According to hybrid DFT (HSE06), orthorhombic perovskite strontium zirconium trioxide in Pnma has a theoretical band gap of 5.3 eV.

According to DFT (PBEsol), Th2Ag in I4/mcm has a coherence length without defects of 86 nm, a product of λ and the phonons' mean square energy of 60 meV², a spread of the superconducting gap over the Fermi surface of 24 %, a London penetration depth without defects of 63 nm and a logarithmic mean energy of the phonons that couple of 7.8 meV.

According to DFT (r2SCAN), FrAlSi2O6 in C2221 has a density of 3.95 g/cm³.

According to DFT (r2SCAN), Zr6PtSb2 in P-62m has a density of 8.26 g/cm³, an energy above competing phases of -46 meV/atom, a cohesive energy of 5.81 eV/atom and a states at Fermi level of 0.65 per eV per atom.

According to DFT (PBEsol), Zr3Ge in Pm-3n has a density of 7.27 g/cm³ and a states at Fermi level of 1.42 per eV per atom.

At the DFT (r2SCAN) level, Ba5Mg30P7 in P4/mmm shows a net moment of 0.0 μB/atom.

At the DFT (r2SCAN) level, RhTaO4 in I41md shows a net moment of 0.0 μB/atom.

According to hybrid DFT (HSE06), Li2AgAs in F-43m has a volume of 16 Å³/atom.

At the r²SCAN+rVV10, from the Fermi surface level, NaCu4P2 in R-3m shows a mean plasma frequency of 4.31 eV.

According to DFT (r2SCAN), Zr2TiTe in I-4 has a volume of 22 Å³/atom.

At the DFT (r2SCAN) level, Sr4Al4Si4H3 in P3m1 shows an energy of formation of -0.5 eV/atom.

At the DFT (r2SCAN) level, HfIrGe in P-62m shows a volume of 16 Å³/atom.

According to r²SCAN+rVV10, K2PaNbO6 in Fm-3m has a density of 5.72 g/cm³, an energy above competing phases of 9 meV/atom and a cohesive energy of 6.33 eV/atom.

According to the Bethe-Salpeter equation (on r²SCAN's bands), cubic dilithium sulfide has a binding energy of the lowest singlet exciton by the Bethe-Salpeter equation of 0.481 eV, a height of the first bright exciton above the lowest singlet of 0.000 meV, a separation of the lowest singlet from the first that isn't dark of 0.000 meV, a total oscillator strength of the first bright exciton of 18.54 per nm³ and a best-polarised oscillator strength of the first bright exciton of 18.5 per nm³.

At the r²SCAN, harmonic level, BaLa2O4 in Pnma (element: Ba) shows a root-mean-square displacement of Ba along one axis at 298 K by r2SCAN of 0.095 Å.

According to DFT (PBEsol), CaPdAlSi in Cmcm has an energy of formation of -0.7 eV/atom.

At the hybrid DFT (HSE06) level, SrGaSnH in P3m1 shows a theoretical band gap of 0.9 eV.

At the r²SCAN+D4 level, LuHS in P4/nmm shows a theoretical band gap of 0.7 eV.

At the DFT (r2SCAN) level, LuSF in P4/nmm (temperature: 300) shows a lattice thermal conductivity in its best direction at 300 K by the Boltzmann equation in r2SCAN of 5.07 W/(m K), a lattice thermal conductivity in its worst direction at 300 K by the Boltzmann equation in r2SCAN of 3.72 W/(m K), a ratio of the best direction's lattice thermal conductivity to the worst's at 300 K by the Boltzmann equation in r2SCAN of 1.36, a mean lattice thermal conductivity with one isotope of each element at 300 K by the Boltzmann equation in r2SCAN of 4.63 W/(m K), a mean width of the phonons, as a share of their frequency, in r2SCAN at 300 K of 2.8 % and a share of the lattice thermal conductivity that is tunnelling between modes at 300 K by the Boltzmann equation in r2SCAN of 5 %.

At the DFT (LDA) level, KTl2 in Fd-3m (compare: structure) shows a volume in LDA of 31.05 Å³ per atom and a formation energy in LDA of -0.119 eV per atom.

At the a relaxation time of 10 fs in r²SCAN with spin-orbit coupling level, RbPbSb in Imm2 (temperature: 600, doping: 20) shows a peak power factor with electrons at 600 K for 10 fs of 85.7 μW/(cm K²) and a peak power factor with holes at 600 K for 10 fs of 51.1 μW/(cm K²).

At the DFT (r2SCAN) level, CaIn3 in Pm-3m shows an energy of formation of -0.4 eV/atom.

According to hybrid DFT (HSE06), CaGa2As2O7 in R32 has a theoretical least direct gap of 5.48 eV, a density of 3.98 g/cm³ and an energy above competing phases of 7 meV/atom.

At the r²SCAN+rVV10 level, Pb2GeCl6 in P21/c shows a density of 5.01 g/cm³, an energy above competing phases of 29 meV/atom and a cohesive energy of 3.28 eV/atom.

According to DFT (r2SCAN), ScMgZr2 in P4mm has a net moment of 0.0 μB/atom.

According to DFT (r2SCAN), Na2MgSiS4 in C2 has a density of 2.08 g/cm³, an energy above competing phases of 25 meV/atom and a cohesive energy of 3.83 eV/atom.

At the DFT (PBEsol) level, Mg5Hg4Sb in P4/mmm (wavelength: 633, thickness: 10) shows a chroma C* of 13, a share of sunlight that a flat surface absorbs of 14 %, a transmittance of daylight through a film 10 nm thick of 32 %, a width of the hyperbolic range of photon energy of 0.00 eV and a contrast of the reflectance between polarisations at 633 nm of 13 points.

At the DFT (r2SCAN) level, Rb3OCl in R-3c shows an energy of formation of -1.5 eV/atom.

According to r²SCAN+rVV10, KBa2NbS4F2 in P-1 has a density of 3.51 g/cm³ and a cohesive energy of 5.00 eV/atom.

According to DFT (r2SCAN), AgBi2 in I4/mcm has a density of 10.95 g/cm³, a cohesive energy of 2.31 eV/atom and a states at Fermi level of 0.387 per eV per atom.

According to hybrid DFT (HSE06), trilithium hexafluoroferrate in R3 has a net moment of 0.0 μB/atom.

At the DFT (r2SCAN) level, RbBa2YS4 in R-3m shows a volume of 31 Å³/atom.